At the r²SCAN + T-matrix and Boltzmann transport level, Re on Mg's site in MgO (Fm-3m) (charge +2, 3 unpaired electrons, no free-carrier scattering) (remark: this method missed its lab check on dopants that give free carriers; the defect's scattering is probably a little low; leaves out scattering by the defect's spin or reorientation) shows a threshold defect concentration (10% decrease in lattice thermal conductivity κ_lat, 300 K) of 1.7e+19 per cm³ and a threshold defect concentration (50% decrease in lattice thermal conductivity κ_lat, 300 K) of 2.4e+20 per cm³.

According to HSE06 (partly with r²SCAN force constants) + T-matrix and Boltzmann transport, interstitial Mg in ZnInGaO4 (R3m) (ordered model, charge +2, no free-carrier scattering, averaged over directions) (remark: the same calculation in r2SCAN missed its lab check on dopants that give free carriers; the defect's scattering is probably a little low; the real, disordered material conducts heat much less well) has a threshold defect concentration (50% decrease in lattice thermal conductivity κ_lat, 300 K) of 6.9e+20 per cm³.

According to PBEsol (partly with r²SCAN force constants) + T-matrix and Boltzmann transport, Te at a substitutional site (Te_Ge) in alpha-Ge (zero net charge) (remark: the same calculation in r2SCAN missed its lab check; from a small supercell, whose images affect the defect strongly; the host's gap nearly or wholly closes in this functional; the force constants are rough) has a threshold defect concentration (10% decrease in lattice thermal conductivity κ_lat, 300 K) of 1.6e+19 per cm³ and a threshold defect concentration (50% decrease in lattice thermal conductivity κ_lat, 300 K) of 2.8e+20 per cm³.

According to PBEsol (partly with r²SCAN force constants) + T-matrix and Boltzmann transport, a Ni interstitial (Niᵢ) in α-Ga₂O₃ (defects with charge +2 and 2 unpaired electrons, no phonon scattering by free carriers, mean over crystal directions) (remark: the same calculation in r2SCAN missed its lab check on dopants that give free carriers; the defect's scattering is probably a little low; leaves out scattering by the defect's spin or reorientation) has a threshold defect concentration (10% decrease in lattice thermal conductivity κ_lat, 300 K) of 4.3e+19 per cm³ and a threshold defect concentration (50% decrease in lattice thermal conductivity κ_lat, 300 K) of 7.3e+20 per cm³.

According to HSE06 (partly with r²SCAN force constants) + T-matrix and Boltzmann transport, a Sb substitutional on Zn (Sb_Zn) in zinc-blende ZnSe (defect charge +1, carrier-phonon scattering not included) (remark: the same calculation in r2SCAN missed its lab check on dopants that give free carriers; the defect's scattering is probably a little low; from a small supercell, whose images affect the defect strongly) has a threshold defect concentration (10% decrease in lattice thermal conductivity κ_lat, 300 K) of 4.1e+18 per cm³ and a threshold defect concentration (50% decrease in lattice thermal conductivity κ_lat, 300 K) of 1.1e+20 per cm³.

At the PBEsol (partly with r²SCAN force constants) + T-matrix and Boltzmann transport level, As on O's site in monoclinic HfO2 (P21/c) (threefold O site, charge +1, As relaxed off the site, like an interstitial beside a vacancy, no free-carrier scattering, averaged over directions) (remark: the same calculation in r2SCAN missed its lab check on dopants that give free carriers; the defect's scattering is probably a little low; the host's anharmonic force constants fit less well than usual) shows a threshold defect concentration (10% decrease in lattice thermal conductivity κ_lat, 300 K) of 1.8e+19 per cm³ and a threshold defect concentration (50% decrease in lattice thermal conductivity κ_lat, 300 K) of 2.9e+20 per cm³.

At the r²SCAN + T-matrix and Boltzmann transport level, a Pt substitutional on Ga (Pt_Ga) in hexagonal GaN (defects with charge -1 and 2 unpaired electrons, no phonon scattering by free carriers, mean over crystal directions) (remark: this method missed its lab check on dopants that give free carriers; the defect's scattering is probably a little low; leaves out scattering by the defect's spin or reorientation) shows a threshold defect concentration (10% decrease in lattice thermal conductivity κ_lat, 300 K) of 1.2e+18 per cm³ and a threshold defect concentration (50% decrease in lattice thermal conductivity κ_lat, 300 K) of 2.6e+19 per cm³.

According to HSE06 (partly with r²SCAN force constants) + T-matrix and Boltzmann transport, interstitial Pt in 4H-SiC (P63mc) (4H polytype, neutral, averaged over directions) (remark: the same calculation in r2SCAN missed its lab check; from a small supercell, whose images affect the defect strongly) has a threshold defect concentration (10% decrease in lattice thermal conductivity κ_lat, 300 K) of 8.1e+17 per cm³ and a threshold defect concentration (50% decrease in lattice thermal conductivity κ_lat, 300 K) of 1.5e+19 per cm³.

At the HSE06 (partly with r²SCAN force constants) + T-matrix and Boltzmann transport level, Br on O's site in wurtzite ZnO (P63mc) (charge +1, no free-carrier scattering, averaged over directions) (remark: the same calculation in r2SCAN missed its lab check on dopants that give free carriers; the defect's scattering is probably a little low) shows a threshold defect concentration (10% decrease in lattice thermal conductivity κ_lat, 300 K) of 1e+19 per cm³ and a threshold defect concentration (50% decrease in lattice thermal conductivity κ_lat, 300 K) of 2.1e+20 per cm³.

At the r²SCAN + T-matrix and Boltzmann transport level, a Sb substitutional on Be (Sb_Be) in wurtzite BeO (+3 charge state, excluding phonon scattering by free carriers, isotropic average) (remark: this method missed its lab check on dopants that give free carriers; the defect's scattering is probably a little low; its structure depends on the supercell's size) shows a threshold defect concentration (10% decrease in lattice thermal conductivity κ_lat, 300 K) of 3e+18 per cm³ and a threshold defect concentration (50% decrease in lattice thermal conductivity κ_lat, 300 K) of 3.7e+19 per cm³.

According to HSE06 (partly with r²SCAN force constants) + T-matrix and Boltzmann transport, a C substitutional on O (C_O) in cassiterite (SnO₂) (q = -1, S = 1/2, no electron-phonon scattering, orientational average) (remark: the same calculation in r2SCAN missed its lab check on dopants that give free carriers; the defect's scattering is probably a little low; leaves out scattering by the defect's spin or reorientation) has a threshold defect concentration (10% decrease in lattice thermal conductivity κ_lat, 300 K) of 1.1e+20 per cm³.

According to PBEsol (partly with r²SCAN force constants) + T-matrix and Boltzmann transport, an Au interstitial (Auᵢ) in β-Si₃N₄ (+1 charge state, excluding phonon scattering by free carriers, isotropic average) (remark: the same calculation in r2SCAN missed its lab check on dopants that give free carriers; the defect's scattering is probably a little low; this method makes the pure crystal's conductivity far too high; a defect's relative effect may be much too large) has a threshold defect concentration (10% decrease in lattice thermal conductivity κ_lat, 300 K) of 6.5e+18 per cm³ and a threshold defect concentration (50% decrease in lattice thermal conductivity κ_lat, 300 K) of 1.7e+20 per cm³.

At the r²SCAN + T-matrix and Boltzmann transport level, a Hf substitutional on Al (Hf_Al) in sapphire (Al₂O₃) (-1 charge state, excluding phonon scattering by free carriers, isotropic average) (remark: this method missed its lab check on dopants that give free carriers; the defect's scattering is probably a little low; may not be converged in the phonon mesh) shows a threshold defect concentration (10% decrease in lattice thermal conductivity κ_lat, 300 K) of 9.6e+18 per cm³ and a threshold defect concentration (50% decrease in lattice thermal conductivity κ_lat, 300 K) of 1.7e+20 per cm³.